sodium indium bromide NaInBr4 (R-3m, #166) | PBE0@PBE | theoretical Eg^dir 2.868 eV
lanthanum lutetium oxide LaLuO3 (C2/m, #12), [100] axis strained uniaxially by +1% | DFT (PBEsol) | theoretical Eg^dir 3.874 eV [experiment: unstrained LaLuO3 (perovskite, Pnma): optical gap = 5.6 eV]
W3MoSe7Te (P3m1), +2% uniaxial strain along [1-100] | GFN1-xTB (tight binding) | theoretical Eg^dir 1.184 eV
ordered AlP0.5As0.5 (R3m, #160), biaxially strained by -1% in the (0001) plane | AM05 | theoretical Eg^dir 2.147 eV
LuNaSSe (I41md) | PBE0+D3(BJ)-ATM | theoretical Eg^dir 3.579 eV
zinc-blende GaP (F-43m) | DFT (LDA) | theoretical Eg^dir 1.863 eV [experiment: smallest direct gap = 2.77 eV (E0 transition)]
Al4N3F3 (C2, #5), biaxially strained by +1% in the (001) plane | DFT (PBEsol) | theoretical Eg^dir 2.920 eV
GeSiN2O (Cm), -2.25% biaxial strain in the (100) plane | hybrid DFT (HSE06) | theoretical Eg^dir 5.997 eV
chromium molybdenum oxide CrMoO6, two-dimensional (2D) nanosheet | DFT (PBEsol) | theoretical Eg^dir 1.551 eV
cubic perovskite PbTiO3, starting from the Pm-3m structure | r2SCAN0 | theoretical Eg^dir 3.779 eV
potassium cadmium zinc arsenide K2CdZnAs2 (P-6m2, #187) | HSEsol | theoretical Eg^dir 0.342 eV
indium lithium oxide In3Li5O4 (Pm, #6) | DFT (PBEsol) | theoretical Eg^dir 0.593 eV